Q: What does GFN1-xTB (tight binding) give for B4PAs2Sb (R3m) (+1% biaxial strain in the (11-20) plane, other dimensions held)?
A: The minimum optical phonon frequency ω_min at the Γ point (imaginary modes negative) is 78.65 cm-1.

Task: estimate the MACE-MPA-0 (machine-learned potential) result for Al1 Ga1 In2 O4 (C2, No. 5).
Answer: minimum optical phonon frequency ω_min at the Γ point (imaginary modes negative) 42.31 cm-1

Task: estimate the r²SCAN result for InGaB2N4 (I-42m) (-0.8% biaxial strain in the (110) plane).
Answer: minimum optical phonon frequency ω_min at the Γ point (imaginary modes negative) 212.2 cm-1, lattice thermal conductivity at room temperature, averaged over x, y and z 31.26 W m-1 K-1, κL perpendicular to c at room temperature 30.95 W m-1 K-1, c-axis lattice thermal conductivity at room temperature 31.88 W m-1 K-1 and isotropic average of the lattice thermal conductivity tensor at room temperature in the absence of isotopic disorder 31.70 W m-1 K-1

Q: What does GGA-PBEsol give for Co3 Hf1 In3 Zn3 Zr2 (Imm2, No. 44) ((001) biaxial strain, ε = +1%)?
A: The minimum optical phonon frequency ω_min at the Γ point (imaginary modes negative) is 41.90 cm-1.

Q: What does r²SCAN+D4 give for C2 Li1 Lu1 O6 (R-3, No. 148) (uniaxial strain ε = +0.8% along [0001])?
A: The minimum optical phonon frequency ω_min at the Γ point (imaginary modes negative) is 100.9 cm-1, the one-third of the trace of the high-frequency dielectric tensor is 2.885, the isotropically averaged refractive index n(λ → ∞) is 1.698 and the Δn (ne − no) is -0.213.

Task: estimate the PBEsol+D3(BJ) result for Cl2 I1 Li1 (P63/mmc, No. 194).
Answer: minimum optical phonon frequency ω_min at the Γ point (imaginary modes negative) -37.63 cm-1

Q: What does SevenNet-l3i5 (machine-learned potential) give for Gd1 O1 Sb1 Ta1 (P4/nmm, No. 129)?
A: The minimum optical phonon frequency ω_min at the Γ point (imaginary modes negative) is 34.38 cm-1.

Q: What does LDA give for Se2 Sr3 Te1 (P-3m1, No. 164)?
A: The minimum optical phonon frequency ω_min at the Γ point (imaginary modes negative) is 75.09 cm-1.